DFT results

Calculations on monoclinic Pb<sub>4</sub>SSe<sub>3</sub> in C2/m, No. 12 with GGA-PBEsol yield an incompressibility of 55 GPa.
With r²SCAN+D3(BJ), we obtain for a Bi atom occupying a Se lattice site (next to 3 Zr) in trigonal ZrPtSe<sub>2</sub>Te<sub>2</sub> in P3m1, No. 156 (1 in 8) a substitution energy of 2.31 eV.